Calculated properties

α-cristobalite-type SiO$_{2}$(101) with a surface fluorine concentration of 4.9 × 10¹⁸ atoms m⁻², N atom (bonded to 2 C and Sn; one of 3 alike) of intact adsorbed Sn(NMe2)4, adsorption density 0.61 nm⁻² by r²SCAN+rVV10 -> N–C bond length 1.46 Å, N–Sn bond length 2.04 Å, vertical distance above the highest heavy atom of the adsorbate-free surface 1.6 Å